Calculated properties

Rh/Rh(1 ML)/Cu(111) with the overlayer pseudomorphic, single adatom by transition-state theory on RPBE (remark: not checked against measurements; the program warned about an electronic state; the added element's arrangement is assumed; the prefactor is assumed, and may be tenfold off) -> adatom hop rate per path along the easy diffusion direction at 25 °C 3.4e+10 s⁻¹, adatom hop rate per path along the easy diffusion direction at 100 °C 1.2e+11 s⁻¹
a-In–Ga–Zn–O with cation ratio In:Ga:Zn = 2:1:2, O atom (bonded to 3 In and 1 Zn; 2.69 Å from the defect) at an O vacancy (charge +2; the missing O was bonded to 3 In; nearest metals In at 2.2 Å, In at 2.9 Å, In at 3.0 Å, Zn at 3.1 Å and Ga at 3.6 Å) by HSE06 on r2SCAN geometries (remark: such values missed their lab check; a learned potential made the glass) -> ¹⁷O quadrupole coupling C_Q (eQV_zz/h) 3.28 MHz
a-In–Ga–Zn–O with cation ratio In:Ga:Zn = 2:1:1, O atom (neighbours Zn at 1.91 Å (which has 4 O), Zn at 1.98 Å (4 O), In at 2.20 Å (5 O), In at 2.39 Å (6 O); 2.67 Å from the defect) at an O vacancy (charge +2; the missing O was bonded to 3 In and 1 Zn; nearest metals In at 2.2 Å, In at 2.6 Å, Zn at 2.7 Å, In at 2.7 Å and In at 3.3 Å) by DFT (r2SCAN) (remark: such values missed their lab check; a learned potential made the glass; includes a lasting rearrangement of the glass) -> ¹⁷O quadrupole coupling C_Q (eQV_zz/h) 1.05 MHz, quadrupolar asymmetry parameter η<sub>Q</sub> 0.74
AlN(10-10), with one F on each top Al and one H on each top N, after replacing 3.2 N per nm² by 3 F each, reaction N(surface) + 3/2 F2(g) → 3 F(surface) + 1/2 N2(g), simulation cell with a 0.93 nm² cross-section parallel to the surface by rev-vdW-DF2//r2SCAN+rVV10 (remark: not checked against measurements; a rebuilt layer, which a real surface needn't reach) -> ΔE<sub>r</sub> averaged over coverage from 0 to this value -9.71 eV
clean (0001) surface of ruthenium, reaction Ru(chd)(CO)3 → Ru(chd)(CO)2* + CO* (Ru(chd)(CO)3 = tricarbonyl(1,3-cyclohexadiene)ruthenium) at a full inhibitor layer of acetylacetone (enol) (bound by Hacac → C5H7O2* + ½ H2; 2.5 per nm²), cell footprint 1.57 nm² by r2SCAN+rVV10 (remark: not checked against measurements; the inhibitors move aside, over an unknown barrier; the top may be a constrained point on the way into the layer) -> transition-state energy relative to the separated reactants 0.61 eV, change in transition-state energy on inhibition, inhibited minus uninhibited, most favourable site on each surface 4.67 eV
neutral hydrolysis of the Ge–N bond of Ge(OH)<sub>3</sub>-NHGe(OH)<sub>3</sub> (a model cluster for the oxidized germanium nitride surface) in water, associative pathway in pure water, 3 extra explicit H2O by B3LYP-D4/C-PCM (remark: this method missed its lab check) -> Gibbs free energy rise ΔG (25 °C, between the two barrier-defining points of ωB97M-V) 46.2 kJ mol⁻¹
the reaction Al(C2H5)3* + TaCl5* → Al(C2H5)3Cl* + TaCl4* on Al-terminated Al3Ta(110) by r2SCAN+rVV10//rev-vdW-DF2 (remark: this method puts whole depositions too far uphill; the program warned about an electronic state) -> reaction energy E<sub>rxn</sub>, non-interacting separate adsorbates -0.45 eV
hydroxylated m-HfO<sub>2</sub>(-111) with 2.3 terminal and 2.3 bridging OH groups per nm², reaction O-H* + Ti(OiPr)4 → O-Ti(OiPr)3* + iPrOH (first ligand exchange), cell cross-section 1.31 nm² parallel to the surface by transition-state theory on r2SCAN+rVV10 (remark: this method missed its lab check on barriers) -> lg(k/s⁻¹), adsorbed state → TS, at 100 °C 4.3, lg(k/s⁻¹), adsorbed state → TS, at 200 °C 6.1, lg(k/s⁻¹), adsorbed state → TS, at 300 °C 7.3, lg(k/s⁻¹), adsorbed state → TS, at 400 °C 8.1
PtSi (space group Pnma), interstitial oxygen by LAK + defect scattering theory (remark: not checked against measurements; the crystal distorts easily, so it may depend on the cell; may depend on the cell's size) -> orientationally averaged specific residual resistivity (dilute limit) 28.7 μΩ cm per at.%
borophosphosilicate glass with three B and two P to 14 Si (modelled as Si28B6P4O75), reaction P=O + H2O → P(OH)-OH of one molecule with one P=O bond, at one 1.46 Å bond picked for a low transition state, with the attacked P bonded to 4 O, and the double bond's O to 1 P by PBE0-D3(BJ) on r2SCAN+rVV10 geometries (remark: barely checked against measurements; the glass is a bond-switching model; other bonds change too; probably about 0.2 eV too low, to judge by coupled cluster on molecules; a higher saddle may lie on the way) -> reaction barrier measured from the free molecule and the empty glass 0.48 eV, barrier to reaction from the molecule's energetically most favourable state beside the bond 0.55 eV
shorted MIM capacitor with a wurtzite Al<sub>0.67</sub>Sc<sub>0.33</sub>N(0001) dielectric and Al(111) electrodes, 8 cation planes thick, ordered alloy with zigzag chains of the rarer cation, fcc Al strained to fit the film, abrupt single-domain model, with 1/3 H added for each outermost cation at its top interface, at the bottom electrode by LDA on r2SCAN+rVV10 geometries (remark: the same calculation in r2SCAN+rVV10 missed its lab check; an electrode reconstructed; includes any change in the interface's bonding) -> change in electron Schottky barrier height on polarization reversal (P away from minus toward the electrode) -0.29 eV
dissociation of adsorbed CH<sub>3</sub>CHCH<sub>2</sub> into adsorbed CH<sub>3</sub>CHCH and H on Rh(111) by r2SCAN+rVV10//rev-vdW-DF2 (remark: not checked against measurements; the slab's lower magnetic state isn't used) -> reaction energy E<sub>rxn</sub>, non-interacting separate adsorbates -0.22 eV
freestanding (101)-oriented rutile SnO<sub>2</sub> (P42/mnm) film 6 cation layers thick, HCl adsorbed on both faces, 1 per 27 Å² on each by r2SCAN on r2SCAN+rVV10 geometries (remark: not checked against measurements; sensitive to the arrangement of H) -> absolute difference in E<sub>vac</sub> between the top and bottom surfaces 0.00 eV
pristine am-InGaZnO<sub>4</sub> surface, intact adsorbed hexafluorobutadiene, adsorbate coverage of 0.86 per nm² by r2SCAN on r2SCAN+rVV10 geometries (remark: one small patch, and a learned potential made the glass; a bond of the surface opens) -> adsorbate-induced vacuum level shift relative to the adsorbate-free surface 0.51 eV
gas-phase dissociative ionization e⁻ + SnMe3(SiCl3) → SnMe2(SiCl3)⁺ + CH3 + 2 e⁻ by PBE0-D3(BJ)//ωB97X-D3(BJ) (remark: not checked against measurements) -> reaction threshold energy from thermochemistry at 0 K 9.60 eV
atomic N adsorbed on α-cristobalite SiO2(101) with 4.9 Si-CH3 per nm², 0.61 adsorbates per nm² by rev-vdW-DF2//r2SCAN+rVV10 (remark: not checked against measurements; at best metastable, as a reacted form is lower in r2SCAN+rVV10) -> adsorption energy, defined as E(adsorbate/surface) − E(surface) − E(free adsorbate) -0.10 eV, energy of adsorption from half an isolated N<sub>2</sub> molecule 5.06 eV
gas-phase DEA reaction MnS<sub>2</sub> + e⁻ → MnS⁻ + S by PBE0-D3(BJ)//ωB97X-D3(BJ) (remark: not checked against measurements; a ground state's spin is unsure) -> reaction threshold energy from thermochemistry at 0 K 1.17 eV
bond scission of adsorbed WO(OH)Cl<sub>2</sub> that gives WOCl<sub>2</sub>* and OH* on Si-terminated WSi<sub>2</sub>(112) with the tetragonal crystal structure by rev-vdW-DF2 (remark: this method missed its lab check; the surface itself rearranges) -> activation energy from the adsorbed reactant 0.10 eV
otherwise clean Si(001)-2×1 with one Ge atom occupying the closest equivalent top site that is not bonded to the site, reaction SiH2Cl* → SiH2* + Cl* (decomposition of an adsorbed fragment; the group's Cl moves to a surface Si atom that is three or more bonds from its site, and its Si atom bonds to a surface Si atom that is two bonds from its site) at the two atoms of one dimer (Si-SiH2Cl and Si-Cl), cell cross-section 2.36 nm² parallel to the surface by transition-state theory on RPBE//r2SCAN+rVV10 (remark: r2SCAN+rVV10 missed its lab check on barriers; the path was followed in a higher electronic state) -> log10(k/s⁻¹) at 400 °C 5.1, log10(k/s⁻¹) at 600 °C 6.7, log10(k/s⁻¹) at 800 °C 7.7, log10(k/s⁻¹) at 1000 °C 8.4
the gas-phase abstraction Ir(EtCp)(chd) + CH3 → Ir(cyclo[C(CH2CH2)CHCHCHCH])(chd) + CH4, chd: 1,3-cyclohexadiene by PW6B95-D3(BJ)//ωB97X-D3(BJ) (remark: the same calculation in ωB97M-V missed its lab check on transition metals' reaction enthalpies) -> heat of reaction ΔH at 298 K -19.1 kJ mol⁻¹
TiO<sub>2</sub> in the rutile structure with Ti partially replaced by Al and Ta (1 and 1, respectively, in 16 formula units), lowest arrangement found, stress-free, space group Fmmm, the ideal rutile cell's axes a ≤ b by DFT (LDA) (remark: the same calculation in r2SCAN+rVV10 missed its lab check; undoped rutile TiO2 comes out much too soft) -> frequency of the soft mode polarized along a 78 cm⁻¹, soft-mode frequency ω<sub>s</sub> in the b direction 78 cm⁻¹, frequency of the soft mode polarized along c 83 cm⁻¹, a-axis soft-mode contribution normalized to the a-axis ionic dielectric constant 0.19, soft-mode fraction of the ionic dielectric constant along b 0.19, soft-mode fraction of the ionic dielectric constant along c 0.13
the aqueous equilibrium [Ti(OH)4(H2O)2] + HSO3⁻ + H⁺ ⇌ [Ti(SO3)(OH)2(H2O)2] + 2 H2O, ligand, in any protonation state: sulfite by DLPNO-CCSD(T)/CBS//B3LYP-D4 plus ωB97M-V/SMD solvation with no outer waters and a literature proton hydration energy (remark: not checked against measurements, and ωB97M-V/SMD's mean absolute error on binding constants is 8.1 log units) -> log_10 K (25 °C) 13.5
a-In–Ga–Zn–O with cation ratio In:Ga:Zn = 1:3:2, Ga atom (neighbours O at 1.82, 1.87 and 1.90 Å; H at 1.73 Å; nearest metal Ga at 2.59 Å; 1.63 Å from the defect) at an O vacancy holding one H (charge 0; as H on metal; the missing O was bonded to 2 Ga and 1 Zn; nearest metals Ga at 1.6 Å, Ga at 1.9 Å, Zn at 2.2 Å, Ga at 3.2 Å and Ga at 3.3 Å) by HSE06 on r2SCAN geometries (remark: not checked against measurements; a learned potential made the glass; this method's Ga and In couplings were 30 to 70% too small in two measured radicals; the isotropic part lacks core polarization; this form is never the stable one in HSE06) -> isotropic ⁶⁹Ga hyperfine interaction A<sub>iso</sub> 174 MHz, principal value of A(⁶⁹Ga) with the smallest magnitude 142 MHz, principal value of A(⁶⁹Ga) with the second-largest magnitude 145 MHz, ⁶⁹Ga HFC tensor principal value of greatest magnitude 234 MHz
isolated slab with 5 metal-atom layers built from bulk P42/nmc ZrO<sub>2</sub> in the (101) orientation, indexed with a = 3.6 Å, b = 3.6 Å, c = 5.2 Å, coverage of 4 H<sub>2</sub>O per 45 Å² on each surface by r2SCAN+rVV10 (remark: not checked against measurements) -> mean d(M–O_3c) at the surface 2.09 Å, average Bader charge on surface O atoms bonded to 3 cations -1.29 e, mean d(M–O_4c) at the surface 2.25 Å, average Bader charge on surface O atoms bonded to 4 cations -1.33 e, ⟨d<sub>M</sub>–OH⟩ for 1-coordinate surface OH 2.13 Å, average net charge from Bader analysis of surface OH coordinated to 1 metal center -0.71 e